{"formula": "β-Si3N4", "case": "antimony atom occupying a silicon lattice site, site fraction 1/18", "xc": "r2SCAN+D4", "remark": "doubtful: it includes the strain energy of another functional's geometry", "substitution energy [eV]": 7.22}
{"formula": "Sn3S4Se2", "sg": "C2/m", "case": "sheet, 1 layer", "xc": "vdW-DF-C09", "ionization energy [eV]": 6.34}
{"formula": "Ca2CuO3", "sg": "Immm", "xc": "MACE-MPA-0 (machine-learned potential)", "energy of formation [eV/atom]": -2.31}
{"formula": "CaBi2", "sg": "Cmcm", "case": "(001) surface, 4.5 Å film", "xc": "r²SCAN", "mean distance to the nearest neighbour [Å]": 3.077, "distance between the film's outermost nuclei [Å]": 2.755, "shortest distance between two atoms [Å]": 2.950}
{"formula": "MnCoSb4", "sg": "P2/m", "xc": "PBEsol", "bulk modulus [GPa]": 91}
{"formula": "(001) baddeleyite-type HfO2 surface", "case": "10.5 Å thick", "xc": "HSE06@PBE", "electron affinity [eV]": 2.38, "experiment": "HfO2 (phase not stated): electron affinity = 2.7 eV"}
{"formula": "PdAu", "sg": "R-3m", "case": "Ag substituting for Au, 1 in 16", "xc": "PBEsol", "substitution energy [eV]": -0.06}
{"formula": "CdBr2", "case": "gold atom occupying a cadmium lattice site in a sheet, site fraction 1/12", "xc": "PBE", "ionization energy [eV]": 6.21}
{"formula": "(11-20) Nb2CO surface", "sg": "P-6m2", "case": "4.5 Å thick", "xc": "PBE", "surface energy [J/m2]": 2.48}
{"formula": "(110) rock-salt SrTe surface", "sg": "Fm-3m", "case": "9.4 Å thick", "xc": "PW91", "remark": "doubtful: it includes the strain energy of another functional's geometry", "surface energy [J/m2]": 0.56}
{"formula": "In4AsP3", "sg": "P-43m", "xc": "revTPSS", "remark": "doubtful: it includes the strain energy of another functional's geometry", "energy of formation [eV/atom]": -0.15}
{"formula": "low cristobalite (SiO2)", "xc": "HSE06@PBE", "calculated widest gap near the Fermi level [eV]": 7.404, "calculated gap between filled and empty levels [eV]": 7.404, "experiment": "SiO2 (phase not stated): band gap = 9.0 eV (300 K)"}
{"formula": "bcc Ta", "xc": "PW91", "density of states within about 0.4 eV of the Fermi level [states/eV per atom]": 1.281, "Drude plasma energy (mean over directions) [eV]": 9.121, "resistivity times mean free path, ρλ (mean over directions) [10⁻¹⁶ Ω m²]": 4.109, "experiment": "plasma energy = 6.2 eV"}
{"formula": "Na2ZnS2", "sg": "Ibam", "case": "neutral vacancy on the sulfur sublattice, periodic cell with 30 atoms", "xc": "HSE06@PBE", "calculated widest gap near the Fermi level [eV]": 2.287, "calculated gap between filled and empty levels [eV]": 2.287}
{"formula": "tetragonal YC2", "sg": "I4/mmm", "xc": "LDA", "density of states within about 0.4 eV of the Fermi level [states/eV per atom]": 0.267}
{"formula": "AlH3", "sg": "Pnnm", "case": "(010) surface, 11.0 Å film", "xc": "revPBE+D3(BJ)", "ionization energy [eV]": 6.03}
{"formula": "(001) Ti3O5 surface", "sg": "Cmcm", "case": "14.9 Å thick", "xc": "r²SCAN", "net moment [μB/atom]": 0.10}
{"formula": "orthorhombic LaTaO4", "xc": "r²SCAN", "calculated band gap [eV]": 3.88}
{"formula": "(11-20) TaInS2 surface", "sg": "P-6m2", "case": "6.6 Å thick", "xc": "PBE", "work function [eV]": 4.23}
{"formula": "O3-type NaCrS2", "sg": "R-3m", "case": "(11-20) surface, 5.3 Å film", "xc": "BLYP", "largest spin moment on one atom [μB]": 2.902}
{"formula": "(11-20) Sn2CGe surface", "sg": "R3m", "case": "3.9 Å thick", "xc": "PBEsol", "calculated smallest direct gap [eV]": 0.601}
{"formula": "(010) ordered Si0.5Ge0.5 surface", "sg": "Ama2", "case": "hydrogen-terminated film, 16.6 Å thick", "xc": "PBEsol", "ionization energy [eV]": 4.58}
{"formula": "half-Heusler GdPtBi", "case": "neutral interstitial bismuth, 24-atom simulation cell, with respect to the elemental phases", "xc": "SevenNet-0 (machine-learned potential)", "defect formation energy [eV]": 2.33}
{"formula": "AuCrS2", "sg": "R-3m", "case": "neutral interstitial hydrogen atom, periodic cell with 32 atoms", "xc": "PBEsol", "largest shift of a host atom [Å]": 0.178}
{"formula": "Zn2SiO4 phase II", "case": "neutral vacancy on the silicon sublattice, periodic cell with 28 atoms", "xc": "HSE06@PBE", "remark": "doubtful", "calculated widest gap near the Fermi level [eV]": 1.986, "experiment": "undoped Zn2SiO4 (willemite, R-3): band gap = 5.4 eV"}
{"formula": "Hf6C5", "sg": "C2/m", "case": "phosphorus atom occupying a carbon lattice site (site 3 of 3), site fraction 1/15", "xc": "r²SCAN", "substitution energy [eV]": 0.79}
{"formula": "ordered Sc0.6In0.4N", "sg": "Immm", "xc": "PBEsol", "lattice constant a [Å]": 3.229, "lattice constant b [Å]": 4.552, "lattice constant c [Å]": 16.00, "density [g/cm³]": 6.137, "mean distance to the nearest neighbour [Å]": 2.246, "mean distance from In to its 6 nearest neighbours [Å]": 2.305}
{"formula": "Al2SeS", "sg": "P-3m1", "case": "sheet, 3 layers", "xc": "HSE06@PBE", "remark": "doubtful", "ionization energy [eV]": 6.12}
{"formula": "(11-20) LiPt surface", "sg": "P-6m2", "case": "8.3 Å thick", "xc": "PBE", "mean distance to the nearest neighbour [Å]": 2.607, "distance between the film's outermost nuclei [Å]": 7.634, "shortest distance between two atoms [Å]": 2.523}
{"formula": "Rh3Co7Ru2", "sg": "P321", "xc": "SevenNet-0 (machine-learned potential)", "bulk modulus [GPa]": 240}
{"formula": "ZnGeCSe", "sg": "R3m", "case": "(11-20) surface, 3.5 Å film", "xc": "PBE", "ionization energy [eV]": 5.16}
{"formula": "ordered AlP0.2As0.8", "sg": "R3m", "xc": "PET-MAD-S 1.6 (machine-learned potential)", "lowest optical phonon at the zone centre (negative if imaginary) [cm⁻¹]": 53.32}